Computed values

Crystal & Symmetry & Functional & Orientationally averaged effective hole mass (harmonic average) [m_0] \\
\hline
rhombohedral LiCuCl2 & R-3m, No. 166 & PBE+D3(BJ) & 1.869 \\